Simulation summary

[r2SCAN+rVV10] K2ZrSe2S [C2/c]: ⟨q_Bader⟩(K) = 0.82 e, ⟨q_Bader⟩(Zr) = 2.01 e, ⟨q_Bader⟩(Se) = -1.22 e, ⟨q_Bader⟩(S) = -1.21 e
[r2SCAN+rVV10] KNa2BS3 [Pmmn]: ⟨q_Bader⟩(K) = 0.85 e, ⟨q_Bader⟩(Na) = 0.85 e, ⟨q_Bader⟩(B) = 1.75 e, ⟨q_Bader⟩(S) = -1.43 e
[r2SCAN+U] CrV₂O₆ [C2, #5]: ⟨q_Bader⟩(Cr) = 1.93 e, ⟨q_Bader⟩(V) = 2.24 e, ⟨q_Bader⟩(O) = -1.07 e
[r2SCAN+rVV10] C₂H₉NO₆P₂ [P-1, #2]: ⟨q_Bader⟩(C) = -0.45 e, ⟨q_Bader⟩(H) = 0.42 e, ⟨q_Bader⟩(P) = 3.66 e, ⟨q_Bader⟩(O) = -1.51 e, ⟨q_Bader⟩(N) = -1.12 e
[r2SCAN+rVV10] Rb₂CuAuBr₆ [I4/mmm, #139]: ⟨q_Bader⟩(Rb) = 0.88 e, ⟨q_Bader⟩(Cu) = 0.67 e, ⟨q_Bader⟩(Au) = 0.47 e, ⟨q_Bader⟩(Br) = -0.48 e
[DFT (r2SCAN)] CdIr₂Se₄ [Fd-3m, #227]: ⟨q_Bader⟩(Cd) = 0.75 e, ⟨q_Bader⟩(Ir) = 0.29 e, ⟨q_Bader⟩(Se) = -0.33 e
[r2SCAN+rVV10] Cs₃As [P6₃cm, #185]: ⟨q_Bader⟩(Cs) = 0.62 e, ⟨q_Bader⟩(As) = -1.86 e
[DFT (r2SCAN)] Cs₂NaAu₃(CN)₆ [P6₃/mmc, #194]: ⟨q_Bader⟩(Cs) = 0.91 e, ⟨q_Bader⟩(Na) = 0.89 e, ⟨q_Bader⟩(Au) = 0.29 e, ⟨q_Bader⟩(C) = 0.87 e, ⟨q_Bader⟩(N) = -1.47 e